DFT results

crystal & space group & theory & elongation of the equilibrium shape & flatness of the equilibrium shape & mean surface energy of the equilibrium shape [J/m²] & formation energy of a 5 nm particle [eV per atom] & sphericity of the equilibrium shape \\
\hline
Cr$_{13}$Mo$_{3}$ & Amm2 & DFT-r2SCAN & 1.03 & 1.01 & 2.69 & 0.367 & 0.96 \\